DFT results

## Ba3HfZrTiO9 (P3m1), +2% biaxial strain in the (0001) plane, other dimensions held
HSE06 results
average distance from each atom to its closest neighbor: 2.223 Å
minimum distance from Ti to its nearest neighbors: 2.007 Å
maximum first-shell bond length around titanium: 2.020 Å

## CuGeF6 (P-1), -1.5% biaxial strain in the (001) plane, other dimensions held
HSE06 results
average distance from each atom to its closest neighbor: 1.811 Å
minimum distance from Cu to its nearest neighbors: 1.932 Å
maximum first-shell bond length around copper: 1.936 Å

## ScCu3Ga2O6 (P-3m1), on the lattice of ScCu3In2O6
r2SCAN results
average distance from each atom to its closest neighbor: 1.944 Å
mean Ga-site bond distance (CN = 6): 2.121 Å

## InGa5PAs5 (Pmm2), on the lattice of InGa5PSb5
r2SCAN results
average distance from each atom to its closest neighbor: 2.622 Å
mean As-site bond distance (CN = 4): 2.652 Å

## Hg2STe (I-42d), on the lattice of Cd2STe
r2SCAN results
average distance from each atom to its closest neighbor: 2.633 Å
mean Hg-site bond distance (CN = 4): 2.694 Å

## herzenbergite (SnS), +2% biaxial strain in the (100) plane, other dimensions held
r2SCAN results
average distance from each atom to its closest neighbor: 2.630 Å
minimum distance from S to its nearest neighbors: 2.630 Å
maximum first-shell bond length around sulfur: 2.658 Å

## PtAgCu (I4mm), on the lattice of AuAgCu
r2SCAN results
average distance from each atom to its closest neighbor: 2.666 Å
mean Pt-site bond distance (CN = 12): 2.803 Å

## TiSi2C3 (P3m1), -3% uniaxial strain along [0001], other dimensions held
r2SCAN results
average distance from each atom to its closest neighbor: 1.883 Å
minimum distance from C to its nearest neighbors: 1.844 Å
maximum first-shell bond length around carbon: 2.030 Å